DFT results

amorphous Si0.56B0.27Na0.17O1.61; r2SCAN+rVV10 (remark: a learned potential made the glass); mass density 2.094 g/cm3; mean bond length 1.732 Å; energy of formation -2.77 eV atom⁻¹
amorphous Pt48W52; DFT (r2SCAN) (remark: a learned potential made the glass); mass density 19.49 g/cm3; mean coordination number (MCN) 11.8; mean bond length 2.804 Å; energy of formation 0.0637 eV atom⁻¹
amorphous Ta0.56Bi0.27Ti0.12Ge0.05O2.145; r2SCAN+rVV10 (remark: a learned potential made the glass); mass density 7.511 g/cm3; elastic modulus 81.7 GPa; mean cation coordination number 5.67; mean bond length 2.063 Å; energy of formation -2.66 eV atom⁻¹
amorphous Ge21Sb25Se29Te25; r2SCAN with HSE06's shift (remark: a learned potential made the glass); n at 1550 nm 4.243
amorphous As15Sb40Se33Te12; DFT (r2SCAN) (remark: a learned potential made the glass); static dielectric constant 34.7
amorphous Hf0.5Nb0.37Ta0.13O2.25; r2SCAN+rVV10 (remark: a learned potential made the glass); mass density 6.827 g/cm3; elastic modulus 98.8 GPa; mean cation coordination number 5.94; mean bond length 2.036 Å; energy of formation -3.26 eV atom⁻¹
amorphous Si0.35Y0.34Al0.31OxNy (N/(N+O) = 0.5); r2SCAN+rVV10 (remark: a learned potential made the glass); mass density 3.893 g/cm3; elastic modulus 142 GPa; mean cation coordination number 4.81; mean bond length 2.025 Å; energy of formation -2.37 eV atom⁻¹
amorphous Sb6Se40Te54; r2SCAN+rVV10 (remark: a learned potential made the glass); mass density 5.312 g/cm3; elastic modulus 17.7 GPa; mean coordination number (MCN) 2.23; mean bond length 2.674 Å; energy of formation 0.0721 eV atom⁻¹
amorphous Ti0.85Pb0.15O1.85; r2SCAN with HSE06's shift (remark: a learned potential made the glass); theoretical Tauc-plot optical bandgap 3.72 eV; n at 633 nm 2.425
amorphous Si0.69Al0.31O1.845; r2SCAN with HSE06's shift (remark: a learned potential made the glass); theoretical Tauc-plot optical bandgap 6.67 eV; n at 633 nm 1.502
amorphous Si0.5Ta0.5O2.25; DFT (r2SCAN) (remark: a learned potential made the glass); static dielectric constant 8.85
amorphous Si0.49Y0.3Al0.21OxNy (N/(N+O) = 0.32); DFT (r2SCAN) (remark: a learned potential made the glass); static dielectric constant 10.7
amorphous B60C35N5 (2.503 g/cm3); r2SCAN+rVV10 (remark: a learned potential made the glass); elastic modulus 346 GPa; mean coordination number (MCN) 4.30; mean bond length 1.654 Å; energy of formation 0.211 eV atom⁻¹; pressure P -0.73 GPa
amorphous C0.9N0.05Si0.05 (3.354 g/cm3); r2SCAN+rVV10 (remark: a learned potential made the glass); elastic modulus 775 GPa; mean coordination number (MCN) 3.89; mean bond length 1.572 Å; energy of formation 0.567 eV atom⁻¹; pressure P 13 GPa
amorphous Si0.5La0.4Zr0.1OxNy (N/(N+O) = 0.2); r2SCAN+rVV10 (remark: a learned potential made the glass); mass density 4.571 g/cm3; elastic modulus 87.6 GPa; mean cation coordination number 5.47; mean bond length 2.171 Å; energy of formation -2.97 eV atom⁻¹
amorphous La0.75Zr0.25O1.625; r2SCAN+rVV10 (remark: a learned potential made the glass); mass density 6.012 g/cm3; elastic modulus 87.5 GPa; mean cation coordination number 6.42; mean bond length 2.385 Å; energy of formation -3.69 eV atom⁻¹
amorphous Si–B–N–H (14 at.% Si, 18 at.% B, 18 at.% N and 50 at.% H, 1.969 g/cm3); r2SCAN with HSE06's shift (remark: a learned potential made the glass; this method failed a lab check: refractive index); n at 633 nm 2.082
amorphous B–C–N–H (45 at.% B, 5 at.% C, 40 at.% N and 10 at.% H, 2.497 g/cm3); r2SCAN with HSE06's shift (remark: a learned potential made the glass; this method failed a lab check: refractive index); n at 633 nm 2.210
amorphous As13Ge50S31Sn6; r2SCAN+rVV10 (remark: a learned potential made the glass); mass density 4.450 g/cm3; elastic modulus 47.5 GPa; mean coordination number (MCN) 3.28; mean bond length 2.457 Å; energy of formation -0.0665 eV atom⁻¹
amorphous Hf0.5Ta0.26Nb0.24O2.25; r2SCAN with HSE06's shift (remark: a learned potential made the glass); theoretical Tauc-plot optical bandgap 4.42 eV; n at 633 nm 2.130
amorphous As40Se48Te12; hybrid DFT (HSE06) (remark: a learned potential made the glass); theoretical band gap Eg excluding band-tail states 1.95 eV
amorphous Si54Al24Ta22 oxide; DFT (r2SCAN) (remark: a learned potential made the glass); ΔEf -2.952 eV atom⁻¹
amorphous As7S31Sb40Se22; DFT (r2SCAN) (remark: a learned potential made the glass); static dielectric constant 21.7
amorphous Ge18Se14.8Te67.2; a learned potential; mass density 5.190 g/cm3; total atomic number density 28.28 atoms/nm³; average CN 2.513